Sc$_2$Ga$_2$Al [P4/mbm], neutral Ga vacancy, 30-atom supercell, elemental reference states / PET-OMAD-S (machine-learned potential) / ΔE$_f$: 1.7 eV
SnPt$_3$S$_4$Se$_4$ [P3m1], neutral Sn vacancy, 48-atom supercell, elemental reference states / r2SCAN+rVV10 / ΔE$_f$: 5.8 eV
Ru$_3$RhAl$_4$ [I4/mmm], neutral Rh vacancy, 40-atom supercell, elemental reference states / r2SCAN+SOC / ΔE$_f$: 2.9 eV
Ba$_4$La$_3$YTe$_8$ [R$\bar{3}$m], neutral La self-interstitial, 32-atom supercell, elemental reference states / DFT (PBEsol) / ΔE$_f$: 2.8 eV
CoGeTe [Pbca], neutral Te-on-Ge antisite, 24-atom cell, from the pure elements / r2SCAN+rVV10 / ΔE$_f$: 1.0 eV
SrGeSe$_3$ [C2/m], neutral Ge-on-Sr antisite, 30-atom supercell, elemental reference states / AM05 (remark: doubtful: it includes the strain energy of another functional's geometry) / ΔE$_f$: 3.9 eV
Ti$_5$Ta$_2$Pd [Fmm2], neutral Ti vacancy (site 1 of 3), 32-atom supercell, elemental reference states / DFT (r2SCAN) / ΔE$_f$: 1.6 eV
Sc$_2$InN$_3$ [C2/c], neutral Sc vacancy (site 2 of 2), 36-atom supercell, elemental reference states / DFT (PBEsol) / ΔE$_f$: 9.3 eV
Ti$_2$PtNiAl$_2$ [P$\bar{6}$m2], neutral Ti-on-Pt antisite, 36-atom supercell, elemental reference states / hybrid DFT (HSE06) (remark: doubtful: it includes the strain energy of another functional's geometry) / ΔE$_f$: 2.3 eV
ordered Sb$_2$Se$_{0.5}$Te$_{2.5}$ [Cm], neutral Se-on-Te antisite (site 3 of 5), 30-atom supercell, elemental reference states / PET-OMAD-S+D3(BJ) (machine-learned potential) / ΔE$_f$: -0.2 eV
InAl2As3 [P1], neutral In vacancy (site 2 of 2), 24-atom cell, from the pure elements / DFT (r2SCAN) / ΔE$_f$: 3.6 eV
GaBP2 [P3m1], neutral P-on-Ga antisite (site 1 of 2), 32-atom cell, from the pure elements / DFT (PBEsol) / ΔE$_f$: 1.8 eV
Pd$_3$NiSi$_4$ [Pm], neutral Si-on-Pd antisite (site 3 of 3), 32-atom supercell, elemental reference states / hybrid DFT (HSE06) (remark: doubtful: it includes the strain energy of another functional's geometry) / ΔE$_f$: 2.9 eV
SrLaCuTe$_3$ [P$\bar{1}$], neutral Sr vacancy, 36-atom supercell, elemental reference states / SevenNet-0 (machine-learned potential) / ΔE$_f$: 3.5 eV
Sc$_5$RuNi$_2$ [I4/mcm], neutral Ni vacancy, 32-atom supercell, elemental reference states / hybrid DFT (HSE06) (remark: doubtful: it includes the strain energy of another functional's geometry) / ΔE$_f$: 1.1 eV
Ti$_6$CoS$_2$ [P31m], neutral Co-on-Ti antisite (11-fold site), 27-atom supercell, elemental reference states / DFT (LDA) (remark: doubtful: it includes the strain energy of another functional's geometry) / ΔE$_f$: 1.5 eV
MgAg$_2$TeSe$_4$ [Imma], neutral Se-on-Ag antisite (site 1 of 2), 32-atom supercell, elemental reference states / DFT (r2SCAN) (remark: doubtful) / ΔE$_f$: 0.6 eV
KGdPdO$_3$ [C2/m], neutral Gd vacancy, 36-atom supercell, elemental reference states / hybrid DFT (HSE06) (remark: doubtful: it includes the strain energy of another functional's geometry) / ΔE$_f$: 11.9 eV
Ta$_2$W$_4$Mo [Cm], neutral Mo-on-Ta antisite (next to 1 Mo, 2 Ta and 5 W), 28-atom supercell, elemental reference states / MACE-MPA-0 (machine-learned potential) / ΔE$_f$: 0.1 eV
CdHgSTe [I2$_1$2$_1$2$_1$], neutral Hg vacancy, 32-atom supercell, elemental reference states / DFT (r2SCAN) / ΔE$_f$: 2.0 eV
Sc$_2$ZrPd$_3$ [P4/mmm], neutral Pd vacancy (8-fold site), 24-atom supercell, elemental reference states / DFT (PBEsol) / ΔE$_f$: 2.4 eV
Ga$_7$P$_3$As$_3$Sb [Cm], neutral P vacancy (site 2 of 3), 42-atom supercell, elemental reference states / DFT (LDA) (remark: doubtful: it includes the strain energy of another functional's geometry) / ΔE$_f$: 3.4 eV
MgCu$_6$Zn$_6$ [P6/mmm], neutral Mg-on-Zn antisite (15-fold site), 39-atom supercell, elemental reference states / DFT (r2SCAN) / ΔE$_f$: -0.2 eV
Sn$_3$S$_4$Se$_2$, neutral Se vacancy in a sheet, 27-atom supercell, elemental reference states / PBEsol+D3(BJ) (remark: doubtful: it includes the strain energy of another functional's geometry) / ΔE$_f$: 1.5 eV